[LAK on r2SCAN geometries] MgZnO₂:Cl (space group Pmc2₁) with Cl substituting 3.12% of O, [Cl_O] = 1.3×10²¹ cm⁻³, ordered alloy, periodic array of neutral dopants, site beside 2 Mg and 2 Zn, at the undoped r2SCAN lattice, site symmetry m, no spin-orbit coupling (remark: not checked against measurements; another form is close in energy, and other methods may prefer it): electron–dopant scattering potential (rms matrix element × cell volume) for states 0.74 Å⁻¹ apart and 1.26 eV from the band edge = 17 eV Å³
[RPBE//rev-vdW-DF2] reaction AlH3(N(CH3)3)* → AlH3* + N(CH3)3* on Ru(0001) precovered with 3.1 Me-amd per nm², 1.59 nm² cell, Me-amd: N,N'-dimethylacetamidinate (remark: the barrier may be too high, as the path starts above the reactants' lowest state; the clean surface's cell may differ in width): transition-state destabilisation relative to the clean surface, both energies referenced to the gas (positive = less stable) = 2.94 eV